DFT results

| Crystal | Space group | System | Method | Remark | Result | observed |
|---|---|---|---|---|---|---|
| Mg2AgGaSe4 | I-42m | - | hybrid DFT (HSE06) | - | theoretical smallest direct gap 2.474 eV; hole mass (harmonic mean over directions) 0.584 m_e | - |
| Lu2Ge2O7 | C2/m | - | vdW-DF2 | - | theoretical smallest direct gap 3.875 eV | - |
| CBiO3 | R-3m | sheet, 1 layer | TASK | - | theoretical smallest direct gap 3.695 eV | - |
| ordered BaSe$_{0.5}$Te$_{0.5}$(11$\bar{2}$0) slab | R$\bar{3}$m, #166 | d$_{slab}$ = 19.0 Å | hybrid DFT (HSE06) | - | theoretical smallest direct gap 2.269 eV | - |
| OsSr$_2$H$_6$(110) slab | Fm$\bar{3}$m, #225 | d$_{slab}$ = 5.3 Å | AM05 | - | theoretical smallest direct gap 2.580 eV | - |
| HfSn2S2Se4 | C2/m | - | DFT (LDA) | doubtful: the gap is so narrow that the bands may be crossed or inverted | theoretical smallest direct gap 0.491 eV | - |
| Sc2Te3 | C2/c | (010) surface, 12.2 Å film | hybrid DFT (HSE06) | - | theoretical smallest direct gap 1.512 eV | - |
| AgSr$_2$O$_2$Br(11$\bar{2}$0) slab | R$\bar{3}$m, #166 | d$_{slab}$ = 8.0 Å | HSE12s | - | theoretical smallest direct gap 3.466 eV | - |
| ZnCa$_5$O$_6$ | C2/m, #12 | - | vdW-DF3-opt2 | - | theoretical smallest direct gap 3.454 eV | - |
| InK$_4$Br$_5$(001) slab | I4/m, #87 | d$_{slab}$ = 13.1 Å | hybrid DFT (HSE06) | - | theoretical smallest direct gap 4.343 eV | - |
| CaO$_4$Cl$_2$ | Ccce, #68 | two-dimensional (2D) nanosheet, thickness of 2 layers | HISS | - | theoretical smallest direct gap 5.614 eV | - |
| ZnSe | R3m, #160 | - | HISS | - | theoretical smallest direct gap 2.801 eV | ZnSe (F-43m): band gap = 2.7 eV (p-type) |
| Ga2AlAs3 | C2 | (100) surface, 18.0 Å film | HSE03 | - | theoretical smallest direct gap 1.409 eV | - |
| TiCaF$_6$(100) slab | C2/m, #12 | d$_{slab}$ = 8.2 Å | HSEsol | - | theoretical smallest direct gap 7.041 eV | - |
| AlBaSiF(101) slab | P4/nmm, #129 | d$_{slab}$ = 11.5 Å | SCAN+rVV10 | doubtful: the gap is so narrow that the bands may be crossed or inverted | theoretical smallest direct gap 0.032 eV | - |
| BiSbSeTe$_2$ | Cm, #8 | two-dimensional (2D) nanosheet, 1 monolayer | r²SCAN+D3(BJ) | - | theoretical smallest direct gap 1.152 eV | - |